{"formula": "thermal ALD of CuAl2 on Al/Cu-terminated θ-CuAl2(101) from Cu(hfac)2, then AlCl3, then H2", "case": "doses: 10 Pa for 2 s then 100 Pa for 10 s then 100 Pa for 10 s, with 5 s purges, hfac: hexafluoroacetylacetonate", "xc": "a mean-field microkinetic model on RPBE//rev-vdW-DF2 (worse than guessing on published processes)", "remark": "this model missed its lab check; the precursor already loosens a ligand as it lands; the model has no sink for the precursor's carbon, so any that stays limits growth; saturation is unsure, as dense layers rebuild the surface; no growth of CuAl2; that may be false, as this functional puts deposition too far uphill; not yet steady", "net number of Al atoms deposited per unit area per cycle at 300 °C [atoms/nm²]": -0.043, "net number of Cu atoms deposited per unit area per cycle at 300 °C [atoms/nm²]": -0.021}
{"formula": "the reaction CH3OH* → CH2OH* + H* on Mo(321) precovered with 9.0 CO per nm²", "case": "1.11 nm² cell", "xc": "rev-vdW-DF2", "remark": "not checked against measurements; the layer rearranges into a higher form than its reference, and a lower one may exist; the layer has a lower arrangement that the search missed; the search may have missed a lower arrangement of the layer", "ΔE of reaction with adsorbates at infinite separation [eV]": 0.21}
{"formula": "Mo(110)–monoclinic HfO2(010)–Mo(110) junction with O added at an areal density of 5.6 nm⁻²", "case": "O atom (bonded to 3 Hf at 2.07 to 2.13 Å; 2.3 Å from the defect's centre; 3.7 Å into the monoclinic HfO2(010) from the electrode's outer plane) at an O vacancy (1.7 Å into the monoclinic HfO2(010) from the electrode's outer plane) in a stack", "xc": "LAK ΔSCF on r2SCAN geometries", "remark": "atoms' shifts narrowly missed their lab check; one small model of the interface; the shift's zero is unsure by a few tenths of an eV", "ΔBE(O 1s) vs. the defect-free m-HfO2(010) mean at 3–5.5 Å from the metal [eV]": -0.14}
{"formula": "amorphous In-Ga oxide (In:Ga = 1:5)", "case": "O atom (bonded to 1 In and 2 Ga at 1.85 to 2.08 Å), defect-free, quenched sample 3", "xc": "r2SCAN", "remark": "such values missed their lab check; a learned potential made the glass", "NQCC C_Q for ¹⁷O [MHz]": 5.40, "asymmetry parameter of the nuclear quadrupole interaction": 0.87}
{"formula": "AlN(0001) carrying 0.75 F per outermost Al atom, with 2.0 N/nm² each replaced by 3 F", "case": "1.00 nm² cell", "xc": "r2SCAN+rVV10", "remark": "a rebuilt layer, which a real surface needn't reach; from a provisional projection; the polar slab has an unscreened field", "mean F-Al ICOHP for added F bonded to 2 Al [eV]": -4.62, "mean F-Al bond order (ICOBI) for added F bonded to 2 Al": 0.37}
{"formula": "TiI4 adsorbed at 8.8 H nm⁻² precoverage on the Al-terminated γ-TiAl(110) surface", "case": "1.37 nm² cell", "xc": "r2SCAN+rVV10//rev-vdW-DF2", "remark": "the same calculation in rev-vdW-DF2 missed its lab check on clean surfaces; the energy of spin polarization is rev-vdW-DF2's; the slab's lower magnetic state isn't used; it binds differently on the clean surface", "shift in adsorption energy vs. the clean surface (positive if weaker) [eV]": -1.75}
{"formula": "hexagonal lanthanum oxide", "sg": "No. 164", "case": "migration of the Ca_{La}–v_{La} pair, path: the lowest for long-range travel within one plane, charge -4", "xc": "r2SCAN", "remark": "the pair may not be bound; a rival form or path lies close; not checked against measurements", "migration barrier at a hydrostatic volumetric strain of -1.5% [eV]": 1.845, "migration barrier at a hydrostatic volumetric strain of +1.5% [eV]": 1.630, "hopping barrier for (001) biaxial strain of -2% [eV]": 1.913, "hopping barrier for (001) biaxial strain of +2% [eV]": 1.553, "minimum hopping barrier among orientations at ε = -1% under uniaxial stress σ ∥ [100] [eV]": 1.614, "minimum hopping barrier among orientations at ε = +1% under uniaxial stress σ ∥ [100] [eV]": 1.648}
{"formula": "amorphous 2:3:1 indium-gallium-zinc oxide", "case": "O atom (neighbours Ga at 1.85 Å (which has 5 O), In at 2.09 Å (4 O), In at 2.12 Å (6 O); 3.87 Å from the defect) at interstitial H (charge -1; as H on metal; nearest metals Ga at 1.6 Å, In at 2.0 Å, Zn at 3.0 Å, Ga at 3.1 Å and In at 3.5 Å)", "xc": "LAK ΔSCF on r2SCAN geometries", "remark": "not checked against measurements; a learned potential made the glass; usually not the lowest form at this charge; includes a lasting rearrangement of the glass; without the cell's charged background, about 0.2 eV higher per unit of positive charge", "core-electron binding energy shift ΔCEBE of O 1s from the O mean in the defect-free film [eV]": -0.70}
{"formula": "cyclo[C(CH2CH)CHCHCHCH]* + * → cyclo[C(CH2C)CHCHCHCH]* + H* over Ir(100)", "xc": "harmonic transition-state theory on RPBE//rev-vdW-DF2", "log10 of the forward rate constant in s⁻¹ at 200 °C": 6.8, "log10 of the forward rate constant in s⁻¹ at 300 °C": 7.9, "log10 of the forward rate constant in s⁻¹ at 400 °C": 8.7, "log10 of the backward rate constant in site⁻¹ s⁻¹ at 300 °C and unit coverages": 6.0}
{"formula": "orthorhombic-phase (100) Hf0.5Zr0.5O2 on top of a-SiO2", "case": "Zr atom (bonded to 2 F at 2.04 to 2.15 Å and 5 O at 2.04 to 2.16 Å; bonded to the added F; 1.6 Å into the orthorhombic Hf0.5Zr0.5O2 from the interface) at an O vacancy with added 2 F (charge 0; 0.7 Å into the orthorhombic Hf0.5Zr0.5O2 from the interface) in a stack", "xc": "HSE06 ΔSCF", "remark": "atoms' shifts narrowly missed their lab check; one small model of the interface; the alloy is an ordered stand-in", "Zr 3d core-level shift relative to the same atom in the defect-free structure [eV]": 0.64}
{"formula": "monoclinic HfO2", "sg": "P21/c", "case": "Cr on Hf's site, charge -1, 3 unpaired electrons", "xc": "r2SCAN", "interatomic distance r(Cr–O) to the 7th closest O atom [angstrom]": 2.71, "bond-stretching force constant k between Cr and its 7th closest O atom [eV/Å²]": -1.4}
{"formula": "As• site back-bonded to two Ga and one As, near the interface of Al2O3 grown on As-terminated GaAs(001)", "case": "1.6 Å into the GaAs from interface 2, the lower As-terminated (001) face of GaAs against Al2O3, total charge 0, reaction: As-H + H2O → As-OH + H2", "xc": "RPBE", "remark": "one path at one site in one model; a route with other bond changes is lower; an end point may not be fully relaxed; more than one step, with one saddle converged; a lower spin state wasn't relaxed; not checked against measurements", "ΔE_TS relative to a lone neutral passivated DB and H2O gas [eV]": 2.70}
{"formula": "SiH2Cl2* dissociation into SiH2Cl* and Cl* on Si-terminated CoSi2(111) with 5.4 preadsorbed Co atoms per nm²", "case": "1.12 nm² cell", "xc": "harmonic transition-state theory on RPBE//rev-vdW-DF2", "remark": "an adsorbed state may be short-lived; it may split as it lands; the barrier may be far too high, as the path may not begin at the reactant's lowest pose; the program warned about an electronic state", "log10 of the forward rate constant in s⁻¹ at 200 °C": -6.7, "log10 of the forward rate constant in s⁻¹ at 300 °C": -3.3, "log10 of the forward rate constant in s⁻¹ at 400 °C": -0.9}
{"formula": "Al(CH3)2Cl adspecies on the Al termination of Ni2Al3(10-11)", "xc": "rev-vdW-DF2", "adsorption zero-point energy difference, adsorbed minus free state [eV]": 0, "Bader charge on the adsorbate (net) [e]": -1.25, "ΔΦ_ads at an area of 1.21 nm² per adsorbate [eV]": 0.07, "highest adsorbate normal-mode frequency (harmonic approximation) [1/cm]": 3006}
{"formula": "trivalent Si center back-bonded to two Si atoms and one O atom near the Si(001)/Al2O3 interface", "case": "0.6 Å into the Si from interface 2, the lower (001) face of Si against Al2O3, total charge 0, reaction: Si• + HCl → Si-Cl + H", "xc": "LC-ωPBE", "remark": "one path at one site in one model; the released atom ends up bonded, not free; an end point may not be fully relaxed; more than one step, with one saddle converged; not checked against measurements", "energy barrier from the initial state to the transition state [eV]": 0.03, "activation energy of the reverse reaction [eV]": 1.40}
{"formula": "amorphous-state HfOF2", "case": "reaction HfH3* + F* + H2(g) → HfH4* + HF(g) at a top Hf atom (originally bonded to 6 F), 1.39 nm² cell", "xc": "ωB97M-V//r2SCAN+rVV10", "remark": "not checked against measurements; one site of one small amorphous model", "ΔE of ligand uptake [eV]": 1.81}